AuInS₂ (space group Pna2₁)
functional: DFT-PBEsol
calculated direct gap Eg,dir: 1.679 eV

As₅B₆Sb (space group Cm), ε_biax = -1% in the (001) plane
functional: DFT-HSE06
calculated direct gap Eg,dir: 1.834 eV
E_strained − E_unstrained: 2.968 meV/atom
⟨σ∥⟩ (tension positive): -3.329 GPa